Calculated properties

1. iron digermanide (I4/mcm), scandium dopant on a germanium site, 1 in every 16 substituted: HSE06 hybrid DFT (remark: doubtful: it includes the strain energy of another functional's geometry) energy of substitution -1.26 eV
2. silver indium selenide (R-3m), gallium dopant on an indium site, 1 in every 7 substituted: AM05 (remark: doubtful: it includes the strain energy of another functional's geometry) energy of substitution 0.16 eV
3. TaW2MoN4 (P-6m2), carbon dopant on a nitrogen site (next to 3 Mo and 3 W), 1 in every 16 substituted: GGA-PBEsol energy of substitution 0.33 eV
4. PdPtGe (P31m), Ga substituting for Ge (next to 6 Pd and 3 Pt), 1 in 9: GGA-PBEsol energy of substitution -0.19 eV
5. ordered InP0.4As0.4Sb0.2 (Cm), tin dopant on an indium site (next to 2 As and 2 P), 1 in every 15 substituted: r2SCAN+SOC (remark: doubtful: it includes the strain energy of another functional's geometry) energy of substitution 1.32 eV
6. Al2B5N7 (C2), tin dopant on an aluminum site, 1 in every 6 substituted: HSE06 hybrid DFT energy of substitution 8.70 eV
7. Pd12CuSn3 (P4/mmm), Bi substituting for Sn (site 1 of 2), 1 in 6: r2SCAN+SOC (remark: doubtful: it includes the strain energy of another functional's geometry) energy of substitution 1.19 eV
8. La4AgGa (P4/mcc), barium dopant on a lanthanum site, 1 in every 16 substituted: PET-MAD-S 1.6 (machine-learned potential) (remark: doubtful: it relaxed to a cell whose proportions differ from the given one's by over 8%) energy of substitution 0.32 eV
9. Ti5Te4 (I4/m), Cu substituting for Ti (12-fold site), 1 in 15: SOGGA (remark: doubtful: it includes the strain energy of another functional's geometry) energy of substitution 1.24 eV
10. La4NS3Cl3 (P6_3mc), germanium dopant on a nitrogen site, 1 in every 4 substituted: DFT-LDA (remark: doubtful: it includes the strain energy of another functional's geometry) energy of substitution 6.90 eV
11. tungsten monohydride (P-3m1), molybdenum dopant on a tungsten site, 1 in every 18 substituted: HSE06 hybrid DFT energy of substitution -0.38 eV
12. TiNi6Zn (P4/mmm), iron dopant on a nickel site (site 2 of 2), 1 in every 24 substituted: GGA-PBEsol energy of substitution 0.44 eV
13. dimolybdenum carbide (P-31m), rhenium dopant on a molybdenum site, 1 in every 18 substituted: r2SCAN meta-GGA energy of substitution 0.51 eV
14. Ag4TiTe4 (I-42m), Hf substituting for Ti, 1 in 4: PET-MAD-S 1.6 (machine-learned potential) energy of substitution -0.23 eV
15. Sn3Ge8Si3 (Cm), aluminum dopant on a germanium site (site 5 of 8), 1 in every 16 substituted: r2SCAN meta-GGA energy of substitution 0.05 eV
16. CrRh2Sn (P4/mmm), ruthenium dopant on a rhodium site, 1 in every 16 substituted: N12 (remark: doubtful: it includes the strain energy of another functional's geometry) energy of substitution 0.57 eV
17. Mg4Ag3In (P4/mmm), Tl substituting for In, 1 in 4: GGA-PBEsol energy of substitution 0.13 eV
18. rutile germanium dioxide, beryllium dopant on a germanium site, 1 in every 8 substituted: PET-OMat-S+D3(BJ) (machine-learned potential) energy of substitution 2.88 eV
19. AgGeTaO5 (C2/c), platinum dopant on a silver site, 1 in every 4 substituted: AM05 (remark: doubtful: it includes the strain energy of another functional's geometry) energy of substitution 2.97 eV
20. Mo2Co2Ni3Si8 (R3m), arsenic dopant on a silicon site (site 6 of 8), 1 in every 24 substituted: vdW-DF3-opt2 (remark: doubtful: it includes the strain energy of another functional's geometry) energy of substitution 0.41 eV
21. neptunium antimonide (Fm-3m), tin dopant on an antimony site, 1 in every 16 substituted: PET-OMat-S (machine-learned potential) energy of substitution 1.21 eV
22. Sr2CrNbO6 (C2/m), sulfur dopant on an oxygen site (5-fold site), 1 in every 18 substituted: r2SCAN+rVV10 (remark: not the ground state; doubtful: it includes the strain energy of another functional's geometry) energy of substitution 4.28 eV
23. Ga4As3Bi (P-43m), antimony dopant on a bismuth site, 1 in every 4 substituted: r2SCAN meta-GGA energy of substitution -0.64 eV
24. SrCuO2 (Cmcm), Na substituting for Sr, 1 in 8: HSE06 hybrid DFT (remark: doubtful: it includes the strain energy of another functional's geometry) energy of substitution 2.96 eV
25. W3O8 (P2/c), molybdenum dopant on a tungsten site (site 1 of 2), 1 in every 12 substituted: HSE06 hybrid DFT (remark: doubtful: the cells may be in different spin or electronic states, so their differences needn't come from the stated change) energy of substitution -2.44 eV
26. Hf2Ta2CN3 (P-3m1), niobium dopant on a tantalum site, 1 in every 8 substituted: optPBE-vdW energy of substitution -0.10 eV
27. M-type gadolinium tantalate (C2/c), lead dopant on a tantalum site, 1 in every 4 substituted: MS1 (remark: doubtful: it includes the strain energy of another functional's geometry) energy of substitution 9.54 eV
28. Ir3Zn (I4/mmm), silver dopant on a zinc site, 1 in every 8 substituted: r2SCAN meta-GGA energy of substitution 1.85 eV
29. Ti3VSi8 (C2), gallium dopant on a silicon site (site 5 of 6), 1 in every 24 substituted: r2SCAN+SOC energy of substitution -0.11 eV
30. In6P5As (Pm), tellurium dopant on a phosphorus site (site 2 of 5), 1 in every 10 substituted: PET-OMat-S (machine-learned potential) energy of substitution 0.09 eV
31. AlB2-type molybdenum diboride, selenium dopant on a boron site, 1 in every 16 substituted: BEEF-vdW energy of substitution 5.86 eV
32. CaCo2SiGe (I4mm), arsenic dopant on a silicon site, 1 in every 5 substituted: SCAN+rVV10 (remark: doubtful: it includes the strain energy of another functional's geometry) energy of substitution -0.24 eV